We ran PBEsol on tetragonal CrNb₂ (I4/mcm) and found that its density of states N(E) averaged over approximately E_F ± 0.2 eV is 1.294 states/eV per atom, its Hill shear modulus is 29.71 GPa, its Young's modulus (Voigt–Reuss–Hill average) is 84.71 GPa, its c11 is 236.5 GPa, its c12 is 181.2 GPa and its c13 is 165.8 GPa. When tetragonal CoRuCaAs₂ (I-4m2) is calculated with r2SCAN+SOC, the density of states N(E) averaged over approximately E_F ± 0.2 eV is 0.393 states/eV per atom. We ran r2SCAN on tetragonal V₂HfN (P4/nmm) and found that its density of states N(E) averaged over approximately E_F ± 0.2 eV is 0.837 states/eV per atom. We ran LDA (VWN) on Ta3W (P4/mmm) and found that its density of states N(E) averaged over approximately E_F ± 0.2 eV is 1.088 states/eV per atom and its mean Fermi speed is 5.699 10⁵ m/s. We ran WC on orthorhombic AlPd₂Mg₂ (Immm) and found that its density of states N(E) averaged over approximately E_F ± 0.2 eV is 0.377 states/eV per atom. We ran r2SCAN on hexagonal PdBaTe (P-6m2) and found that its density of states N(E) averaged over approximately E_F ± 0.2 eV is 0.039 states/eV per atom. When trigonal In₃AgLa₂ (P3m1) (at 1.5 gigapascals) is calculated with HSE06, the density of states N(E) averaged over approximately E_F ± 0.2 eV is 0.133 states/eV per atom. When MnNi3S4 (P-43m) (-2.25% biaxial strain in the (110) plane, other dimensions held) is calculated with LAK, the density of states N(E) averaged over approximately E_F ± 0.2 eV is 0.600 states/eV per atom. When Ti3Mo2Pt (P4/mmm) (at 2 GPa) is calculated with PBEsol+SOC, the density of states N(E) averaged over approximately E_F ± 0.2 eV is 1.002 states/eV per atom. When hexagonal ZnCuHf₄N₂ (P-6m2) is calculated with HISS+SOC (remark: doubtful: the k-mesh, or the interpolation on it, may be too coarse), the density of states N(E) averaged over approximately E_F ± 0.2 eV is 0.372 states/eV per atom. We ran HSE06 on cubic AlTa (P2₁3) (constrained to the TaSi lattice) and found that its density of states N(E) averaged over approximately E_F ± 0.2 eV is 0.517 states/eV per atom. When tetragonal MgCaSb (I4/mmm) is calculated with r2SCAN, the density of states N(E) averaged over approximately E_F ± 0.2 eV is 0.203 states/eV per atom. When tetragonal Co₃Ir₅ (P4/mmm) is calculated with r2SCAN+rVV10, the density of states N(E) averaged over approximately E_F ± 0.2 eV is 1.082 states/eV per atom, the spin polarisation near the Fermi level is -6.26 % and the largest local spin magnetic moment μ_spin is 1.869 Bohr magnetons. We ran LDA on ZnPd2Cu (Fm-3m) (+0.8% biaxial strain in the (110) plane) and found that its density of states N(E) averaged over approximately E_F ± 0.2 eV is 0.175 states/eV per atom and its mean Fermi speed is 9.478 10⁵ m/s. We ran HSE06 on rock-salt ZrN (Fm-3m) (-1.5% uniaxial strain along [111]) and found that its density of states N(E) averaged over approximately E_F ± 0.2 eV is 0.276 states/eV per atom and its mean Fermi speed is 11.92 10⁵ m/s. We ran HSE06 on cubic In₄ZrY (F-43m) and found that its density of states N(E) averaged over approximately E_F ± 0.2 eV is 0.400 states/eV per atom, its Hill shear modulus is 47.51 GPa, its Young's modulus (Voigt–Reuss–Hill average) is 118.7 GPa, its c11 is 144.9 GPa, its c12 is 45.73 GPa and its c44 is 46.17 GPa. We ran r2SCAN on orthorhombic NbSi₄C₂Ge₃ (Imm2) and found that its density of states N(E) averaged over approximately E_F ± 0.2 eV is 0.403 states/eV per atom. We ran r2SCAN on orthorhombic AgPtMg₂ (Cmmm) (remark: doubtful) and found that its density of states N(E) averaged over approximately E_F ± 0.2 eV is 0.291 states/eV per atom and its mean Fermi speed is 9.671 10⁵ m/s. We ran BEEF-vdW on monoclinic SnIn₃La₂ (Cm) and found that its density of states N(E) averaged over approximately E_F ± 0.2 eV is 0.696 states/eV per atom. We ran PBEsol+SOC on RuNi (R-3m) and found that its density of states N(E) averaged over approximately E_F ± 0.2 eV is 1.367 states/eV per atom. We ran optB88-vdW on orthorhombic CuCa₂O₃ (Immm) (uniaxial strain ∥ [100]: -3%) and found that its density of states N(E) averaged over approximately E_F ± 0.2 eV is 0.121 states/eV per atom, its energy relative to the unstrained structure is 6.473 meV/atom and its σ (uniaxial, tension positive) is -5.554 GPa. We ran BEEF-vdW on tetragonal SnZrHf (P4/nmm) and found that its density of states N(E) averaged over approximately E_F ± 0.2 eV is 0.770 states/eV per atom. We ran OFR2 on trigonal BiSnIn₂Cu (P3m1) and found that its density of states N(E) averaged over approximately E_F ± 0.2 eV is 0.525 states/eV per atom. We ran HSE06 on rhombohedral ordered InAs₀.₂₅Sb₀.₇₅ (R3m) and found that its density of states N(E) averaged over approximately E_F ± 0.2 eV is 0.026 states/eV per atom. We ran MS-B86bl on cubic Cu₄AuHf (F-43m) (at 4 gigapascals) and found that its density of states N(E) averaged over approximately E_F ± 0.2 eV is 0.511 states/eV per atom. When cubic InRu₂Zr (Fm-3m) is calculated with rSCAN, the density of states N(E) averaged over approximately E_F ± 0.2 eV is 0.996 states/eV per atom and the mean Fermi speed is 3.096 10⁵ m/s. We ran r2SCAN on rhombohedral ZnCuIrLa (R3m) (constrained to the SrIrCuZn lattice) and found that its density of states N(E) averaged over approximately E_F ± 0.2 eV is 0.457 states/eV per atom and its mean Fermi speed is 4.492 10⁵ m/s. We ran HISS on hexagonal VSi₂ ((11-20)-plane biaxial strain: +2%) and found that its density of states N(E) averaged over approximately E_F ± 0.2 eV is 0.341 states/eV per atom, its energy relative to the unstrained structure is 15.82 meV/atom and its mean in-plane stress σ_∥ (positive = tensile) is 9.990 GPa. When Ca2InGaN2 (P4mm) (at 9 GPa) is calculated with LDA, the density of states N(E) averaged over approximately E_F ± 0.2 eV is 0.134 states/eV per atom. When orthorhombic Sn₈PtCu (C222) is calculated with HSE06, the density of states N(E) averaged over approximately E_F ± 0.2 eV is 0.337 states/eV per atom. When La3As2Sb (P-3m1) is calculated with PBEsol+SOC, the density of states N(E) averaged over approximately E_F ± 0.2 eV is 0.151 states/eV per atom. We ran r2SCAN on Rh3Sn (P63/mmc) (on the lattice of Ni3Sn) (remark: doubtful) and found that its density of states N(E) averaged over approximately E_F ± 0.2 eV is 0.664 states/eV per atom.